DFT results

- D022 VAl₃: r²SCAN-L net spin moment 0.00 μB per atom